DFT results

Q: What does PBE0-D3(BJ) give for gaseous SeBr2?
A: The Se-Br internuclear separation (center-ligand) is 2.300 angstrom, the IAO net atomic charge on the central selenium atom is 0.22 e and the Q_Bader of the central Se is 0.37 e.